With DFT (r2SCAN), we obtain for Y2Hf2N3 [R-3m, No. 166] an E_f of -1.59 eV atom⁻¹.